Relaxed structures from a DFT study of amorphous Ta54N36O10; melt-quenched

They can include metastable forms, forms that only their symmetry keeps from distorting, and reference structures, such as a clean host or a free molecule. Many lattices were held, and may come from another functional. Learned potentials proposed many of the starting structures, and made any amorphous part.

A cell of the glass (50 N, 14 O and 76 Ta atoms), relaxed in PBEsol with its volume free:
140
Lattice="12.2679 0 0 0 12.2679 0 0 0 12.2679" pbc="T T T"
Ta 4.727 7.34 0.022
N 9.741 9.141 0.074
N 7.846 4.254 0.196
O 1.579 9.202 0.436
N 4.798 2.411 0.474
Ta 3.36 10.241 0.684
Ta 0.961 2.935 0.802
N 11.951 7.598 0.907
N 1.788 5.041 0.985
N 4.884 5.423 1.003
Ta 11.951 5.509 0.986
Ta 6.196 10.144 1.029
Ta 1.982 7.25 1.097
Ta 6.941 5.967 1.337
Ta 10.3 10.657 1.302
N 2.019 11.601 1.262
Ta 3.381 0.954 1.373
N 11.351 3.475 1.366
Ta 3.513 3.802 1.39
Ta 9.448 4.125 1.447
N 6.205 8.023 1.4
Ta 0.329 0.279 1.681
N 8.365 2.187 1.661
Ta 9.739 7.775 1.806
Ta 7.945 0.061 1.946
Ta 6.214 2.411 2.024
Ta 0.162 9.188 2.046
N 10.287 5.893 2.332
Ta 4.34 8.47 2.694
N 3.017 6.828 2.93
N 6.758 10.584 2.937
O 9.377 11.293 3.03
O 6.612 4.689 3.09
Ta 1.68 5.192 3.185
Ta 7.381 8.358 3.16
Ta 5.268 12.051 3.166
Ta 4.699 5.453 3.291
Ta 11.665 3.379 3.428
N 3.355 3.782 3.443
Ta 2.269 11.17 3.355
N 3.425 0.754 3.464
Ta 1.905 2.152 3.519
N 9.561 3.885 3.535
Ta 8.55 5.746 3.646
N 0.634 0.12 3.75
N 6.774 1.18 3.684
Ta 10.769 0.229 3.841
Ta 8.665 2.099 3.781
Ta 11.438 6.605 3.903
Ta 10.197 9.57 3.926
N 12.006 8.599 4.086
Ta 1.726 8.032 4.239
N 8.356 9.512 4.654
N 7.379 6.968 4.801
N 1.668 9.942 5.058
Ta 6.643 10.466 5.055
Ta 3.773 9.933 5.158
N 4.536 5.682 5.323
Ta 5.393 7.59 5.276
Ta 3.499 0.6 5.541
O 4.847 2.45 5.485
Ta 3.399 3.881 5.483
N 11.676 3.559 5.616
Ta 9.766 4.046 5.595
Ta 0.76 11.624 5.7
Ta 6.338 1.144 5.804
N 8.229 2.454 5.813
N 3.194 8.027 5.818
O 11.415 0.673 5.892
Ta 0.419 5.363 5.874
O 7.841 11.809 5.937
Ta 9.376 0.719 6.122
Ta 0.946 2.361 6.078
Ta 8.709 8.29 6.173
Ta 11.656 8.656 6.209
N 5.374 9.529 6.391
Ta 7.551 5.848 6.541
N 1.705 0.638 7.015
Ta 3.501 6.492 7.123
N 4.772 0.484 7.196
N 6.479 4.243 7.18
Ta 2.025 9.076 7.248
N 0.181 10.317 7.359
O 3.674 4.424 7.528
N 9.13 4.782 7.51
Ta 10.426 6.341 7.518
O 9.879 1.938 7.642
O 7.176 1.228 7.746
N 10.062 8.542 7.706
Ta 8.027 3.156 7.779
Ta 6.11 8.253 7.806
Ta 4.375 10.752 7.857
Ta 1.675 4.261 8.033
N 12.151 5.285 8.038
Ta 3.134 1.517 8.278
Ta 1.029 7.024 8.625
N 4.864 6.518 8.684
Ta 1.374 11.621 8.654
Ta 5.339 4.423 8.76
Ta 11.417 9.488 9.013
Ta 5.818 0.685 9.097
N 2.765 10.073 9.074
N 4.865 2.474 9.166
Ta 8.617 8.027 9.202
O 11.91 0.654 9.307
Ta 3.804 8.207 9.51
Ta 10.18 1.76 9.559
N 2.32 3.207 9.573
N 9.977 6.412 9.617
O 8.377 2.627 9.745
O 10.24 10.804 9.972
N 2.256 0.757 10.076
N 11.185 3.238 10.098
N 6.841 4.778 10.059
Ta 11.669 5.12 10.129
Ta 6.218 6.792 10.203
N 12.235 7.966 10.152
N 8.093 9.557 10.318
Ta 6.132 9.931 10.267
O 0.419 10.701 10.326
Ta 0.711 2.198 10.354
N 7.012 12.073 10.426
Ta 3.618 11.562 10.51
O 4.147 4.478 10.661
Ta 1.68 9.084 10.664
Ta 3.594 2.319 10.947
Ta 2.137 5.023 11.124
Ta 8.556 5.654 11.079
N 9.612 0.755 11.153
Ta 11.414 11.985 11.323
N 2.778 7.104 11.372
Ta 10.716 7.562 11.413
Ta 8.612 11.206 11.369
Ta 5.867 4.117 11.831
N 5.039 10.873 11.8
Ta 8.144 2.073 11.906
N 10.421 5.417 11.883
N 0.155 1.256 12.135
Ta 7.833 8.307 12.115
Ta 5.854 0.607 12.152

A cell of the glass (50 N, 14 O and 76 Ta atoms), relaxed in PBEsol with its volume free:
140
Lattice="12.2867 0 0 0 12.2867 0 0 0 12.2867" pbc="T T T"
Ta 6.57 3.188 0.184
O 1.316 6.661 0.238
N 6.482 1.082 0.289
Ta 1.814 8.531 0.404
N 6.435 9.179 0.476
Ta 0.009 5.277 0.631
Ta 0.342 0.928 0.704
Ta 4.43 5.265 0.658
N 2.373 0.783 0.823
Ta 4.499 0.805 0.793
Ta 9.692 3.169 0.759
Ta 2.433 2.986 0.891
N 5.82 6.546 1.314
N 10.922 6.474 1.303
O 12.254 8.732 1.252
Ta 4.656 9.411 1.303
N 11.641 11.58 1.444
O 11.376 2.291 1.462
O 8.485 0.341 1.644
O 5.137 11.321 1.622
Ta 7.469 7.637 1.682
O 2.531 9.846 1.684
N 7.955 3.376 1.864
N 1.078 4.265 1.93
O 3.231 6.385 1.964
N 8.649 9.358 2.022
Ta 9.698 11.09 2.087
Ta 10.521 8.259 2.304
Ta 7.056 1.55 2.411
Ta 6.644 4.94 2.421
Ta 9.357 5.762 2.63
Ta 4.5 2.918 2.734
Ta 2.418 0.944 2.927
O 10.107 3.939 3.09
Ta 4.835 7.27 3.054
Ta 0.355 2.727 3.183
Ta 2.462 5.028 3.27
Ta 12.257 11.959 3.333
N 4.42 9.262 3.471
Ta 5.005 12.063 3.45
Ta 2.556 10.154 3.752
N 6.329 3.221 3.876
O 8.377 1.546 4.025
N 11.393 1.416 4.1
N 11.457 8.059 4.068
Ta 8.139 9.269 4.058
N 0.584 10.252 4.142
Ta 8.406 3.585 4.189
N 3.994 1.43 4.304
O 1.023 6.047 4.297
O 3.576 6.298 4.469
N 8.986 11.04 4.535
Ta 7.069 6.741 4.629
Ta 5.081 4.836 4.849
Ta 10.92 9.95 4.831
Ta 9.815 0.542 4.914
Ta 9.801 7.134 5.006
Ta 5.584 9.384 5.216
Ta 2.802 2.89 5.268
N 5.214 11.443 5.338
N 2.189 8.656 5.382
Ta 0.421 4.514 5.531
Ta 5.547 2.16 5.589
Ta 0.433 7.558 5.646
Ta 3.201 12.222 5.73
Ta 0.339 1.369 5.817
O 9.363 3.237 5.887
O 11.185 5.882 5.862
Ta 3.692 7.38 6.181
Ta 1.167 10.354 6.154
N 5.973 7.728 6.393
N 6.025 3.994 6.55
N 11.947 3.068 6.719
N 2.029 4.434 6.693
Ta 8.551 10.784 6.695
N 9.23 0.493 6.842
N 2.123 1.475 6.813
Ta 7.995 8.062 7.019
Ta 8.409 4.53 7.233
Ta 5.636 11.494 7.323
N 6.056 1.194 7.358
Ta 3.94 4.313 7.366
Ta 6.191 5.959 7.417
Ta 10.927 9.222 7.583
N 3.538 11.65 7.639
Ta 11.132 11.957 7.56
Ta 10.287 2.389 7.678
N 0.07 7.639 7.775
Ta 10.499 6.414 7.856
N 0.342 10.565 7.931
Ta 1.66 6.319 7.996
Ta 1.353 3.01 8.067
Ta 5.193 8.712 8.143
Ta 3.788 1.463 8.152
N 8.272 2.663 8.181
N 3.211 7.867 8.159
N 10.194 4.427 8.29
Ta 6.236 2.987 8.402
N 8.149 6.337 8.38
N 8.807 9.483 8.357
Ta 8.034 0.587 8.553
N 0.987 4.698 9.211
Ta 4.28 6.208 9.228
O 11.815 2.613 9.321
N 2.547 2.398 9.622
Ta 6.932 10.382 9.649
Ta 3.896 11.158 9.606
Ta 8.877 7.882 9.734
Ta 0.684 10.948 9.838
Ta 11.404 4.673 9.915
Ta 11.883 7.923 9.915
Ta 9.795 10.648 9.859
Ta 11.005 0.978 10.133
N 10.355 6.441 10.108
Ta 2.936 8.59 10.124
N 5.029 9.508 10.144
Ta 7.054 5.434 10.233
Ta 8.497 2.801 10.265
N 6.298 3.182 10.43
Ta 5.763 0.983 10.525
Ta 4.154 3.531 10.462
Ta 1.865 5.732 10.684
N 0.523 0.401 10.967
Ta 2.517 0.96 10.966
N 5.183 5.663 11.043
N 0.939 9.272 11.02
N 10.275 8.808 11.056
Ta 5.715 7.893 11.237
N 4.211 12.043 11.371
N 7.766 7.137 11.479
N 9.806 1.727 11.593
N 8.278 4.367 11.628
Ta 8.257 0.331 11.756
N 2.834 4.453 11.839
N 10.897 4.323 11.863
Ta 8.359 9.43 12.024
Ta 9.418 5.997 12.144
N 3.785 8.318 12.096
N 9.634 11.108 12.082
Ta 11.425 10.038 12.24

A cell of the glass (50 N, 14 O and 76 Ta atoms), relaxed in PBEsol with its volume free:
140
Lattice="12.2896 0 0 0 12.2896 0 0 0 12.2896" pbc="T T T"
Ta 6.633 3.147 0.192
N 6.509 1.022 0.326
O 1.382 6.732 0.292
Ta 1.832 8.615 0.441
N 6.442 9.172 0.467
Ta 9.697 3.139 0.609
Ta 4.505 5.183 0.633
Ta 0.058 5.339 0.637
Ta 0.329 0.961 0.713
N 2.368 0.792 0.822
Ta 4.516 0.803 0.803
Ta 2.434 2.999 0.907
O 12.266 8.766 1.238
N 5.923 6.436 1.265
N 10.937 6.486 1.309
Ta 4.691 9.42 1.387
O 11.333 2.313 1.484
N 11.688 11.599 1.479
O 8.579 0.392 1.628
Ta 7.507 7.618 1.609
O 5.14 11.34 1.689
O 2.557 9.85 1.793
N 8.092 3.32 1.895
N 1.084 4.296 1.937
O 3.301 6.282 1.937
N 8.7 9.358 1.95
Ta 9.729 11.106 2.095
Ta 10.558 8.273 2.299
Ta 7.124 1.55 2.423
Ta 6.767 4.87 2.408
Ta 4.558 2.917 2.737
Ta 9.434 5.774 2.686
Ta 2.425 1.013 2.9
Ta 4.912 7.066 2.984
Ta 0.332 2.764 3.189
Ta 2.456 5.036 3.312
O 10.229 4.104 3.423
N 4.293 8.886 3.417
Ta 0.045 11.966 3.373
Ta 4.977 12.095 3.516
N 6.374 3.192 3.899
Ta 2.745 10.138 3.897
N 11.526 8.065 4.039
Ta 8.144 9.255 3.975
N 11.416 1.415 4.108
O 8.403 1.546 4.065
N 0.69 10.281 4.153
N 3.961 1.473 4.305
Ta 8.466 3.568 4.256
O 1.066 6.07 4.341
N 9.039 11.023 4.407
O 3.634 6.287 4.488
Ta 7.192 6.634 4.633
Ta 10.954 9.952 4.769
Ta 9.847 0.502 4.903
Ta 5.128 4.813 4.858
Ta 9.839 7.236 5.057
Ta 5.577 9.234 5.073
N 4.409 10.933 5.136
Ta 2.781 2.942 5.271
N 2.224 8.75 5.538
Ta 5.525 2.104 5.614
Ta 0.379 4.547 5.571
Ta 3.04 0.1 5.719
Ta 0.44 7.582 5.682
Ta 0.285 1.432 5.862
O 11.182 5.934 5.876
O 9.379 3.236 5.953
Ta 1.109 10.365 6.18
Ta 3.588 7.349 6.26
N 5.963 7.659 6.278
Ta 8.476 10.73 6.538
N 5.993 3.987 6.577
N 2.002 4.479 6.713
N 9.149 0.425 6.805
N 11.931 3.116 6.792
N 2.045 1.544 6.903
Ta 5.505 11.509 6.943
Ta 7.938 8.051 7.049
Ta 8.382 4.547 7.258
N 6.051 1.142 7.386
Ta 3.921 4.339 7.386
Ta 6.156 5.98 7.433
Ta 11.079 11.974 7.529
Ta 10.869 9.225 7.565
N 3.508 11.653 7.596
Ta 10.26 2.399 7.721
N 0.047 7.69 7.79
Ta 10.504 6.411 7.903
N 0.274 10.591 7.943
Ta 1.593 6.331 8.04
Ta 5.178 8.733 8.02
Ta 3.772 1.468 8.147
Ta 1.355 3.082 8.111
N 8.237 2.638 8.158
N 3.166 7.919 8.215
N 8.784 9.498 8.333
Ta 7.904 0.551 8.446
Ta 6.216 2.98 8.39
N 10.126 4.412 8.369
N 8.13 6.343 8.414
Ta 4.25 6.26 9.232
N 1.011 4.719 9.31
O 11.773 2.625 9.371
Ta 6.984 10.324 9.459
Ta 3.967 11.22 9.544
N 2.546 2.399 9.643
Ta 8.878 7.878 9.76
Ta 9.803 10.618 9.848
Ta 0.703 10.973 9.82
Ta 11.423 4.679 9.926
Ta 11.854 7.967 9.937
N 5.044 9.541 10.047
Ta 10.995 0.922 10.109
N 10.365 6.45 10.133
Ta 2.964 8.666 10.14
Ta 8.481 2.783 10.22
Ta 7.031 5.416 10.259
N 6.304 3.187 10.429
Ta 4.157 3.536 10.448
Ta 5.751 1.034 10.565
Ta 1.901 5.791 10.74
N 0.506 0.391 10.992
Ta 2.516 0.955 10.974
N 5.156 5.679 11.018
N 0.985 9.329 11.032
N 10.269 8.807 11.112
Ta 5.733 7.974 11.185
N 4.214 12.054 11.366
N 9.795 1.679 11.539
N 7.771 7.146 11.498
N 8.323 4.359 11.592
Ta 8.243 0.3 11.736
N 2.846 4.453 11.849
N 10.969 4.349 11.884
Ta 8.348 9.498 12.001
N 9.692 11.153 12.049
Ta 9.444 5.998 12.13
N 3.82 8.436 12.125
Ta 11.453 10.09 12.22

A cell of the glass (50 N, 14 O and 76 Ta atoms), relaxed in PBEsol with its volume free:
140
Lattice="12.1878 0 0 0 12.1878 0 0 0 12.1878" pbc="T T T"
N 12.071 1.471 0.01
Ta 5.206 5.615 0.02
Ta 11.279 5.829 0.336
Ta 10.125 8.902 0.311
N 8.962 10.859 0.337
Ta 1.626 0.48 0.404
Ta 1.988 5.466 0.438
Ta 7.285 0.042 0.483
N 7.149 4.897 0.563
N 9.815 4.179 0.806
Ta 5.8 8.9 0.859
O 0.296 4.224 0.956
Ta 2.776 10.007 1.013
Ta 8.729 2.355 1.233
Ta 7.932 6.828 1.177
Ta 0.752 7.948 1.232
N 5.182 3.279 1.347
N 3.468 11.954 1.463
Ta 12.126 10.619 1.641
Ta 3.728 7.345 1.9
N 9.085 8.771 2.054
Ta 11.644 1.211 2.197
Ta 4.474 1.43 2.174
N 8.175 0.57 2.285
Ta 1.488 3.174 2.288
Ta 9.402 10.911 2.325
Ta 6.787 4.179 2.408
Ta 3.911 4.507 2.387
O 6.314 10.168 2.523
Ta 10.686 4.032 2.697
Ta 2.03 0.042 3.094
N 8.57 3.507 3.196
O 0.35 4.69 3.334
N 0.391 7.576 3.321
Ta 10.765 8.455 3.302
Ta 7.501 8.593 3.4
O 5.717 0.793 3.459
Ta 4.525 9.608 3.489
Ta 1.849 6.23 3.582
Ta 1.656 9.242 3.613
Ta 9.317 1.555 3.882
N 1.076 1.955 3.926
N 2.72 4.14 3.909
N 3.358 7.827 3.899
Ta 7.207 11.654 3.896
Ta 8.415 5.856 4.04
Ta 5.352 6.77 4.077
Ta 11.465 11.115 4.155
O 10.321 5.158 4.321
N 6.559 5.05 4.519
N 9.16 7.857 4.519
N 9.344 11.684 4.482
N 1.341 11.032 4.647
Ta 3.203 2.191 4.707
N 5.376 10.946 4.933
N 7.577 1.38 5.129
Ta 1.105 3.949 5.159
N 5.177 2.72 5.298
Ta 11.906 1.534 5.416
Ta 8.976 9.88 5.421
Ta 3.282 11.068 5.471
Ta 7.052 3.386 5.62
N 1.769 6.041 5.663
Ta 5.621 0.681 5.798
N 9.967 2.016 5.786
Ta 10.41 4.014 5.963
Ta 2.861 7.874 5.981
Ta 5.832 9.203 5.979
N 4.924 7.22 6.152
Ta 9.172 7.307 6.445
N 2.439 3.14 6.569
O 10.738 6.149 6.595
Ta 6.672 6.167 6.575
Ta 0.626 11.236 6.561
Ta 8.717 0.579 6.717
N 1.993 9.593 6.659
O 11.42 0.378 7.12
Ta 4.391 3.469 7.089
O 8.744 3.764 7.06
Ta 0.431 6.034 7.126
O 9.361 10.943 7.095
N 4.371 11.912 7.181
Ta 2.73 1.039 7.264
N 6.337 4.26 7.294
N 6.843 0.66 7.5
O 11.642 9.927 7.658
Ta 0.635 3.197 7.773
Ta 3.527 10.194 8.047
N 5.476 9.374 8.105
O 4.162 5.234 8.213
O 9.508 8.305 8.209
Ta 4.418 7.399 8.331
Ta 7.358 8.504 8.31
Ta 0.85 8.738 8.33
N 9.256 1.464 8.482
N 4.35 2.187 8.482
N 1.326 4.924 8.599
N 6.477 6.634 8.621
N 1.273 1.478 8.76
Ta 5.389 0.612 8.852
Ta 9.581 3.558 8.882
N 11.984 7.029 8.936
Ta 11.216 1.086 8.964
O 8.066 10.219 8.958
Ta 10.162 10.298 9.036
Ta 6.139 4.692 9.341
N 9.642 5.558 9.383
N 1.862 10.073 9.37
N 2.645 7.252 9.459
N 11.517 3.032 9.614
Ta 11.7 5.113 9.815
Ta 2.92 5.223 9.831
N 4.176 11.417 9.815
Ta 2.119 12.022 9.784
N 7.59 3.482 10.037
Ta 10.088 7.455 10.004
N 11.723 11.582 9.96
Ta 5.231 9.674 10.223
O 9.161 11.681 10.243
Ta 8.491 1.496 10.465
Ta 6.658 7.262 10.643
Ta 1.109 2.355 10.662
Ta 0.952 7.309 10.702
N 6.355 0.968 10.779
N 4.808 4.105 10.759
Ta 7.891 9.995 10.923
N 2.95 1.322 11.02
Ta 0.413 10.077 11.119
N 2.048 4.025 11.151
Ta 8.714 4.985 11.26
Ta 3.643 7.779 11.298
Ta 10.761 2.898 11.652
Ta 4.532 0.087 11.774
N 1.901 8.787 11.797
Ta 10.582 12.069 11.768
Ta 6.397 2.84 11.868
N 6.056 10.705 11.884
N 9.589 6.865 12.024
Ta 3.578 2.961 12.067
N 7.615 8.396 12.109
